Simulation summary

formula & symmetry & method & energy of formation [eV/atom] \\
\hline
trigonal Ge2Si3Sn & P3m1, no. 156 & PET-OMAD-S (machine-learned potential) & 0.08 \\